PET-MAD-S 1.6 (machine-learned potential) run on NaAu3ZrTe4 in P-42m finished: volume = 30.9 Å³ per atom
revTPSS run on Ta4Mo3 in I4/mmm finished: formation energy = -0.17 eV per atom
SevenNet-0 (machine-learned potential) run on MgSc3O in Pm-3m finished: bulk modulus = 144 GPa
DFT-r2SCAN run on Hf3Co4Al in R-3m finished: transverse speed of sound in a polycrystal = 2.911 km/s, elastic Debye temperature = 392.3 K
PET-MAD-S 1.6 (machine-learned potential) run on BeAg2PbS4 in I-42m finished: elastic constant C44 = 25.99 GPa, Poisson's ratio (Hill average) = 0.356, longitudinal speed of sound in a polycrystal = 3.987 km/s, transverse speed of sound in a polycrystal = 1.884 km/s, elastic Debye temperature = 225.3 K
SCAN+rVV10 run on Cs2PbTe2 in Ibam, +2.4% biaxial strain parallel to (001) finished: calculated band gap = 1.75 eV
DFT-r2SCAN run on Pb3Cd3SSe5 in P3m1 finished: hole mass (harmonic mean over directions) = 1.109 m_e
DFT-PBEsol run on ZrTa3C2 in C2/m finished: volume = 14.2 Å³ per atom